Calculated properties

Cleavage fracture on a (111) plane decorated with Au_Ir substitutional defects in Ir (space group Fm-3m, #225) (Au areal density 3.91 nm⁻², i.e. 1 per 4 in-plane primitive cells, uncharged cell, interlayer spacing 2.22 Å at the cut) was studied in r2SCAN+rVV10 on r2SCAN geometries (remark: the same calculation in r2SCAN missed its lab check), where its relaxed ΔW_sep per Au atom (bulk-to-surface E_seg, negative if embrittling) equals -1.45 eV and its relative change in relaxed W_sep vs. the pure crystal equals -15.4 %.